Within BLYP, GaIr3C in Pm-3m, #221 is found to have a theoretical VBM–CBM gap of 0.00 eV.
Within PET-OMat-S (machine-learned potential), Sc6Ru3Au2 in Immm (remark: without LO-TO splitting) is found to have a maximum zone-center phonon frequency (no LO-TO splitting) of 274 cm^-1.
Within LDA, Ba2KO6I in Fm-3m, #225 is found to have a ν_VRH of 0.297, a longitudinal wave speed cL in a polycrystal of 5.233 km/s, an isotropic aggregate VS of 2.812 km/s and a Debye temperature ΘD from the average sound velocity of 375.8 K.
Within PBEsol, NbTaNa2O6 in R3, #146 is found to have an E_f of -2.63 eV atom⁻¹.
Within PBEsol, Nb3CrN4 in R-3m is found to have a mean atomic volume of 10.0 Å^3/atom.
Al2PtRh in Fm-3m, #225 was studied in r2SCAN, where its density equals 10.59 g/cm³, its average nearest-neighbor distance equals 2.617 angstrom, its cell length a equals 6.043 angstrom and its mean Pt-site bond distance (CN = 8) equals 2.617 angstrom.
Ni7GaAs2 in I4/mmm (-1% biaxial strain in the (001) plane) was studied in PBEsol, where its theoretical VBM–CBM gap equals 0.00 eV.
Al3InN3As in P3m1, #156 was studied in HSE06, where its theoretical VBM–CBM gap equals 0.00 eV.
ordered TiSe1.5Te0.5 in P-6m2, #187 was studied in r²SCAN+D3(BJ), where its electronic density of states near the Fermi level (within about 0.4 eV) equals 0.544 states/eV per atom.
Within PBEsol, GeSnSTe in I-4m2 is found to have a reflectivity at 589 nm of 71.83 %, a n(589 nm) of 3.586, an extinction coefficient κ (λ = 589 nm) of 5.466, a n(193 nm) of 1.394 and an extinction coefficient κ (λ = 193 nm) of 1.840.
Within OFR2, Ni4Al3 in I4/mmm, #139 (remark: doubtful: it includes the strain energy of another functional's geometry) is found to have an E_f of -0.40 eV atom⁻¹.
Within r2SCAN, GaAl2Cr6B6 in C2/m, #12 (biaxially strained by +3% in the (100) plane) is found to have a maximum first-shell Al–neighbour separation r_max of 2.323 angstrom and a (100) out-of-plane strain of -1.208 %.
BiIn2Pd4Zr4Sb in I-4, #82 was studied in PBEsol, where its mean atomic volume equals 21.2 Å^3/atom.
Within SevenNet-l3i5+D3(BJ) (machine-learned potential), Hf2Te3SeCl4 in Cm, #8 is found to have an E_f of -1.23 eV atom⁻¹.
C4H6N4O3Se2 in P-1, #2 (external pressure of 1 GPa) was studied in HSE06+D3, where its cell length a equals 5.351 angstrom, its unit-cell edge length b equals 8.803 angstrom, its c equals 9.349 angstrom, its density equals 2.565 g/cm³, its average nearest-neighbor distance equals 1.257 angstrom and its distance from oxygen to the closest atom in its first coordination shell equals 1.236 angstrom.
Within r2SCAN, ZrSrTeO6 in P312, #149 is found to have a bulk elastic modulus of 96 GPa.
Within r²SCAN+D3(BJ), Rb2KAu3Bi2 in R-3m (+1.5% shear strain between [0001] and [11-20]) is found to have a theoretical lowest direct band-gap energy E_dir of 1.406 eV.
Within v2-sregTM, RuCo5Cu2 in P-6m2 is found to have a net spin moment of 1.07 Bohr magnetons per atom.
Within PBEsol, Hg2KF5 in Immm, #71 is found to have a theoretical VBM–CBM gap of 1.33 eV.
Y2Sr2O4IBr in P4mm, #99 was studied in PBEsol, where its mean atomic volume equals 21.2 Å^3/atom.
Within HSEsol, MnGeF6 in P-1, #2 is found to have a mean atomic volume of 13.2 Å^3/atom.
Within GAM, Co5Ta in Cmmm, #65 (ferromagnetic (100) planes stacked antiferromagnetically) is found to have an electronic density of states near the Fermi level (within about 0.4 eV) of 1.667 states/eV per atom and a max. atomic spin moment ms of 0.969 μ_B.
Within PBEsol, Cs4RbAgO2Se in P4/mmm is found to have an electron effective mass of 0.47 m₀.
Zn2TlCsP2 in P-3m1, #164 was studied in PBEsol, where its Voigt–Reuss–Hill shear modulus equals 26.62 GPa, its Young's modulus (Voigt–Reuss–Hill average) equals 66.46 GPa, its elastic stiffness c11 equals 108.1 GPa, its elastic stiffness c12 equals 37.93 GPa and its elastic stiffness c13 equals 17.60 GPa.
rocksalt gallium(III) arsenide (in the unit cell of GaP) was studied in HSE06, where its bulk elastic modulus equals 143 GPa. When unstrained GaAs (F-43m) is measured, the bulk modulus is 75.3 GPa (293 K).
HgAuTi4C2 in P-6m2, #187 was studied in r2SCAN, where its mean atomic volume equals 14.3 Å^3/atom.
Ir4Mn in C2/m (at 8 GPa) was studied in PBEsol, where its cell length a equals 4.627 angstrom, its unit-cell edge length b equals 2.669 angstrom, its c equals 10.88 angstrom, its density equals 20.57 g/cm³ and its average nearest-neighbor distance equals 2.599 angstrom.
Within BLYP, Sr2InBi5 in I4/mmm (started as I4/mmm) is found to have an electronic density of states near the Fermi level (within about 0.2 eV) of 0.613 states/eV per atom.
Ti2N2Te in P-3m1, #164 was studied in MACE-MPA-0 (machine-learned potential) (remark: without LO-TO splitting), where its maximum zone-center phonon frequency (no LO-TO splitting) equals 459 cm^-1.
GaZn3Sr4 in Pmm2, #25 was studied in r2SCAN, where its bulk elastic modulus equals 28 GPa.
Within r2SCAN, Mn2Gd2O7 in C2/m, #12 (in the unit cell of Gd2Ti2O7) is found to have an electronic density of states near the Fermi level (within about 0.4 eV) of 0.232 states/eV per atom, an electron spin polarization in an energy window around EF of 100 % and a max. atomic spin moment ms of 6.776 μ_B.
Within OFR2, RuKO3 in R-3, #148 ((0001)-plane biaxial strain: +4.5%, cell clamped out of plane) (remark: doubtful: the average over energy may be far from the value at the Fermi level itself, and can even change the other way) is found to have an electronic density of states near the Fermi level (within about 0.2 eV) of 0.573 states/eV per atom.